We ran DD-RSH-CAM on a Cd dopant on a Tl site in Tl$_{2}$ReCl$_{6}$ (Fm$\bar{3}$m, No. 225) (1 in 8) (remark: not the ground state) and found that its net magnetic moment of the simulation cell (spin only) is 5 μB and its maximum site-projected spin moment is 0.962 μB.

We ran r2SCAN meta-GGA on Mg3Y4Ru2 (P2/m) and found that its volume is 25.1 Å3/atom.